Calculated properties

| Crystal | Case | Method | Remark | In 3d5/2 binding energy shift relative to the substrate peak [eV] | Initial-state part of BE(In 3d5/2) − BE(substrate In 3d5/2) [eV] | Relaxation contribution to the In 3d5/2 chemical shift with respect to the substrate peak [eV] |
|---|---|---|---|---|---|---|
| clean InP(110) surface | surface In atom (bonded to 3 P, and to N of the adsorbate; 0.3 Å below the adsorbate-free surface's top heavy atom) beside intact adsorbed SiMe3(NHSiMe3), θ = 0.68 nm⁻² | r2SCAN ΔSCF on r2SCAN+rVV10 geometries | its lab check passed, but had no case like this | 0.14 | -0.06 | 0.20 |